compound; symmetry; system; method; result
La2SbTe3; P4/nmm, No. 129; point defect P_Te (site 1 of 3), 16.7% P doping; r2SCAN; "length of lattice vector a 4.378 angstrom; c-axis lattice parameter 19.22 angstrom; relative change in mean atomic volume -3.975 %"
thortveitite (O7Sc2Si2); -; point defect Ta_Sc, site fraction 1/6; r2SCAN; "length of lattice vector a 6.535 angstrom; length of lattice vector b 8.560 angstrom; c-axis lattice parameter 4.662 angstrom; mean dopant–neighbour distance over the 6 closest atoms 2.145 angstrom; relative change in mean atomic volume 0.587 %"
Al3Ga4P3Sb4; Cm, No. 8; point defect Te_P (site 1 of 3), site fraction 1/9; r2SCAN; "length of lattice vector a 7.248 angstrom; length of lattice vector b 4.186 angstrom; c-axis lattice parameter 23.90 angstrom; mean dopant–neighbour distance over the 4 closest atoms 2.777 angstrom; relative change in mean atomic volume 2.068 %"
Ca3ZnN; Pm-3m; As substituting for N, 1 in 8; r2SCAN; "length of lattice vector a 4.949 angstrom; mean dopant–neighbour distance over the 6 closest atoms 2.739 angstrom; relative change in mean atomic volume 5.003 %"
MoNi2Si3; Pmc21, No. 26; -; r2SCAN; "length of lattice vector a 3.412 angstrom; length of lattice vector b 8.658 angstrom; c-axis lattice parameter 5.190 angstrom"
Co6Pd; P-3m1, No. 164; point defect Pt_Co (site 2 of 6), 8.33% Pt doping; PBEsol; "length of lattice vector a 2.556 angstrom; c-axis lattice parameter 28.55 angstrom; mean dopant–neighbour distance over the 12 closest atoms 2.656 angstrom; relative change in mean atomic volume 3.829 %"
CuHfNbSi2; C2/m, No. 12; -; r2SCAN; "length of lattice vector a 9.676 angstrom; length of lattice vector b 3.800 angstrom; c-axis lattice parameter 9.351 angstrom"
V2Sn2S5Se3; Pm; Cl substituting for Se (site 2 of 3), 1 in 6; r2SCAN+D3(BJ); "length of lattice vector a 6.362 angstrom; length of lattice vector b 3.546 angstrom; c-axis lattice parameter 11.64 angstrom; mean dopant–neighbour distance over the 3 closest atoms 2.632 angstrom; relative change in mean atomic volume 1.142 %"